First-principles data

* CoIn2O4 [Fd-3m]: r2SCAN+U incompressibility 157 GPa
* MnSn [P4/nmm]: DFT-r2SCAN cell volume per atom 19.7 Å3/atom